Calculated properties

| compound | symmetry | system | functional | result | expt. |
|---|---|---|---|---|---|
| Cr3Al2B4 | Immm | - | DFT (r2SCAN) | density 5.01 g/cm³; energy above competing phases 13 meV/atom; cohesive energy 5.04 eV/atom; states at Fermi level 0.18 per eV per atom | - |
| A-type Ho2O3 | - | - | DFT (r2SCAN) | density 9.52 g/cm³; energy above competing phases 51 meV/atom | Ho2O3 (Ia-3): density 8.41 g/cm³ |
| Zr5Sb3S | P63/mcm | - | DFT (PBEsol) | density 7.75 g/cm³; energy above competing phases -24 meV/atom; states at Fermi level 0.51 per eV per atom | - |
| AuCa35N12Te18 | P1 | - | r²SCAN+rVV10 | density 4.17 g/cm³; energy above competing phases 37 meV/atom; cohesive energy 4.31 eV/atom | - |
| GaNi6La12 | Im-3 | - | DFT (r2SCAN) | density 6.62 g/cm³; energy above competing phases -1 meV/atom; cohesive energy 4.37 eV/atom; states at Fermi level 0.96 per eV per atom | - |
| Mg2InPN4 | Pc | - | DFT (r2SCAN) | density 4.33 g/cm³; energy above competing phases 14 meV/atom; cohesive energy 4.40 eV/atom | - |
| palmierite-type V2Ba3O8 | - | - | r²SCAN+rVV10 | density 5.24 g/cm³; energy above competing phases -151 meV/atom; cohesive energy 6.21 eV/atom | density 5.14 g/cm³ |
| BiAgCs2Cl6 double perovskite | Fm-3m | - | optB86b-vdW | density 4.25 g/cm³; energy above competing phases -12 meV/atom | - |
| double perovskite CaBa2TeO6 | - | - | DFT (r2SCAN) | density 6.03 g/cm³; energy above competing phases -94 meV/atom; cohesive energy 5.18 eV/atom | density 6.04 g/cm³ (perovskite-type, X-ray density) |
| Ca3Pt2Ge3 | Cmcm | - | DFT (PBEsol) | density 7.35 g/cm³; energy above competing phases 9 meV/atom; states at Fermi level 0.51 per eV per atom | - |
| Co3Fe | Pm-3m | - | DFT (r2SCAN) | density 8.73 g/cm³; energy above competing phases 97 meV/atom; cohesive energy 4.72 eV/atom; states at Fermi level 0.54 per eV per atom | - |
| Bf-TiB | - | no spin | DFT (r2SCAN) | density 4.60 g/cm³; cohesive energy 6.33 eV/atom; states at Fermi level 0.464 per eV per atom | TiB (Pnma): density 4.5 g/cm³, cohesive energy 279 kcal/mol (298 K) |
| MgSi2O5 | P-1 | - | r²SCAN+rVV10 | density 3.66 g/cm³; energy above competing phases 85 meV/atom; cohesive energy 6.22 eV/atom | - |
| TaAg24Sb7S32 | Cm | - | r²SCANh | density 4.99 g/cm³; energy above competing phases 0 meV/atom | - |
| SnCu3 | P63/mmc | - | DFT (r2SCAN) | density 9.15 g/cm³; energy above competing phases 25 meV/atom; cohesive energy 3.70 eV/atom; states at Fermi level 0.24 per eV per atom | SnCu3 (orthorhombic Cu3Ti type, Pmmn): density 8.9 g/cm³ |
| SnPb31Se32 | Pm-3m | - | r²SCAN+rVV10 | density 8.15 g/cm³; energy above competing phases 2 meV/atom; cohesive energy 3.57 eV/atom | - |
| In2Y4O9 | P21/c | - | DFT (r2SCAN) | density 5.48 g/cm³; energy above competing phases 126 meV/atom; cohesive energy 6.19 eV/atom | - |
| La2NiRuO6 | P21/c | - | r²SCAN+U | density 7.19 g/cm³; energy above competing phases -17 meV/atom | - |
| Ga9Pt2Y3 | Immm | - | DFT (r2SCAN) | density 8.33 g/cm³; energy above competing phases 11 meV/atom; cohesive energy 4.28 eV/atom; states at Fermi level 0.28 per eV per atom | - |
| Sn3SbAs2 | P-3m1 | - | r²SCAN+rVV10 | density 6.92 g/cm³; energy above competing phases 23 meV/atom; cohesive energy 3.27 eV/atom; states at Fermi level 0.32 per eV per atom | - |
| CuAu-I-type PtMn | - | - | DFT (r2SCAN) | density 14.13 g/cm³; energy above competing phases -172 meV/atom; cohesive energy 5.21 eV/atom; states at Fermi level 0.09 per eV per atom | - |
| Fe5B2 | Cmmm | - | DFT (r2SCAN) | density 7.34 g/cm³; energy above competing phases 21 meV/atom; cohesive energy 5.29 eV/atom; states at Fermi level 0.35 per eV per atom | - |
| BiCaRb | P4/nmm | - | r²SCAN+rVV10 | density 4.40 g/cm³; energy above competing phases -83 meV/atom; cohesive energy 2.75 eV/atom | - |
| AuIn | Pnma | - | DFT (r2SCAN) | density 12.18 g/cm³; energy above competing phases 16 meV/atom; cohesive energy 3.18 eV/atom; states at Fermi level 0.28 per eV per atom | - |
| Bi3Ca5O | P63/mcm | - | DFT (r2SCAN) | density 5.77 g/cm³; energy above competing phases 108 meV/atom; cohesive energy 3.68 eV/atom; states at Fermi level 0.58 per eV per atom | - |
| NaRh2Sn | P63/mmc | no spin | DFT (r2SCAN) | density 6.17 g/cm³; cohesive energy 3.81 eV/atom; states at Fermi level 0.961 per eV per atom | - |
| SnMgCu2Se4 | Pmn21 | - | DFT (r2SCAN) | density 5.06 g/cm³; energy above competing phases 25 meV/atom; cohesive energy 3.47 eV/atom | SnMgCu2Se4 (tetragonal, I-42m): density 5.197 g/cm³ (X-ray density) |
| B13AsSe14 | R3 | no spin | r²SCAN+D4 | density 4.59 g/cm³ | - |
| Zr3RhN | Cmcm | - | DFT (r2SCAN) | density 7.70 g/cm³; energy above competing phases -6 meV/atom; cohesive energy 6.66 eV/atom; states at Fermi level 0.52 per eV per atom | - |
| Ga3LaCaO7 | P21 | - | DFT (r2SCAN) | density 4.99 g/cm³; energy above competing phases -3 meV/atom; cohesive energy 5.54 eV/atom | - |
| Sc5As4Te | Immm | - | DFT-LDA | density 5.40 g/cm³; energy above competing phases 33 meV/atom; states at Fermi level 0.21 per eV per atom | - |
| La17LuSc6O36 | P1 | - | hybrid DFT (HSE06) | density 5.77 g/cm³; energy above competing phases 36 meV/atom | - |